First-principles data

r²SCAN predicts that orthorhombic Na2TaNbO6 [Pmm2, #25] (3 GPa) (remark: doubtful) has an average electron effective mass of 0.44 m0. PBEsol predicts that alpha-lithium aluminum oxide [R-3m, #166] has an average electron effective mass of 0.54 m0. PBEsol gives monoclinic La3Al3N2O6 [Cm, #8] (ε_[001] = -1.2%, uniaxial) an average electron effective mass of 0.46 m0. r²SCAN predicts that monoclinic Cd4ZnHgTe6 [Pm, #6] (ε_[010] = +1.5%, uniaxial) has an average electron effective mass of 0.07 m0. PBE predicts that monoclinic Cu2InGaO4 [P2/m, #10] has an average electron effective mass of 0.48 m0. r2SCAN+rVV10 gives tetragonal tungsten triselenide [P4/ncc, #130] (biaxially strained by -1.5% in the (001) plane, cell otherwise fixed) an average electron effective mass of 0.30 m0. r²SCAN predicts that AlGa3O6 [R3] (on the lattice of Sc3AlO6) has an average electron effective mass of 0.23 m0. PBE gives orthorhombic tantala [Pmm2, #25] an average electron effective mass of 0.57 m0. PBE gives trigonal HfZrTiO6 [P3m1, #156] an average electron effective mass of 1.95 m0. PBE gives CdZn4S5 [R3m] (+2.4% biaxial strain in the (10-10) plane) an average electron effective mass of 0.16 m0. LDA predicts that tetragonal CdZrO2Br2 [P4mm, #99] (2 GPa) has an average electron effective mass of 0.35 m0. PBEsol gives YNbO4 [I-4m2] (remark: doubtful) an average electron effective mass of 0.46 m0. PBE gives tetragonal Ba2ZrTiO6 [P4/mmm, #123] (uniaxial strain ∥ [110]: +2.4%, transverse dimensions constant) an average electron effective mass of 0.75 m0. optB88-vdW gives Cu4ICl3 [P-43m] (-3% biaxial strain in the (111) plane) an average electron effective mass of 0.21 m0. PBEsol gives rhombohedral MgPbSSe [R3m, #160] an average electron effective mass of 0.27 m0. mBJ gives zinc silicate phase II ((001) plane strained biaxially by -1.5%) an average electron effective mass of 0.43 m0. SCAN gives tetragonal LaHf2TaO8 [I-4, #82] (remark: doubtful) an average electron effective mass of 2.17 m0. mBJ gives trigonal MgCdZn2S4 [P3m1, #156] ((0001) plane strained biaxially by +0.75%) an average electron effective mass of 0.29 m0. PBE gives Ca3ZnF8 [Cmmm] (-3.6% biaxial strain in the (100) plane, other dimensions held) an average electron effective mass of 0.60 m0. PBE gives TiSiO4 [F-43m] (at 1.5 GPa) an average electron effective mass of 3.59 m0. LAK gives trigonal In3ScAl2N6 [P31m, #157] an average electron effective mass of 0.23 m0. PBE gives cubic perovskite silver niobium oxide an average electron effective mass of 0.40 m0. PBEsol predicts that trigonal ZrGeSi2O8 [P3m1, #156] (with the lattice vectors of TiGeSi2O8) has an average electron effective mass of 0.68 m0. GLLB-SC gives CsCl-type CsAu [Pm-3m] (at 2 GPa) an average electron effective mass of 0.27 m0.